formula & space group & case & theory & volume [Å³/atom] \\
\hline
Zr$_{2}$MnIr$_{2}$CuAl$_{2}$ & P-4m2 & P-4m2 ordered phase, 67% dissimilar pairs & GGA-PBEsol & 15 \\